DFT results

When delafossite CuCoO<sub>2</sub> in R-3m, no. 166 is calculated with r2SCAN meta-GGA, the density is 6.56 g/cm³, the formation energy with respect to competing phases is -60 meV atom⁻¹ and the crystal binding energy relative to isolated atoms is 4.69 eV/atom.

When WMn<sub>2</sub>B<sub>4</sub> in Immm, no. 71 is calculated with GGA-PBEsol, the electrical resistivity due to phonon scattering at room temperature along the least resistive direction is 10.15 μΩ·cm, the average current spin polarisation with electron–phonon scattering alone is 38 %, the absolute value of the average spin polarisation of the phonon-limited current is 38 % and the phonon-limited current spin polarization P, maximized over direction is 54 %.